Simulation summary

When a Se interstitial in La3Al5O12 garnet is calculated with the study of a defect (r²SCAN, against HSE06's band edges), the defect formation energy (DFE) with EF at the center of the band gap, under defect-favoring growth conditions is 5.41 eV and the formation energy of the interstitial with the Fermi level at midgap, referenced to the pure element is 5.41 eV.
When hexagonal LaPt3Ga2(11-21) (space group P6/mmm) is calculated with r2SCAN meta-GGA, the E_surf is 1.21 J/m^2.